Simulation summary

| compound | symmetry | case | theory | electron affinity [eV] |
|---|---|---|---|---|
| monoclinic yttrium oxytungstate | - | (013) surface plane, terminated by a half layer of O, with O beneath, from the bulk band edges | HSE06 | 2.96 |
| monoclinic bismuth disulfide | C2/m | (001) surface plane, S-terminated, with S and Bi beneath, from the bulk band edges | r²SCAN+rVV10 | 4.59 |
| monoclinic Mg2TeSe | Cm | (30-1) surface plane, Mg-terminated, with Mg2Te2Se2 beneath, from the bulk band edges | r²SCAN+rVV10 | 3.30 |
| Ba8Bi4OF2 | I4/mmm | (001) surface, ending in Ba over Bi, from the bulk band edges | r²SCAN+rVV10 | 2.28 |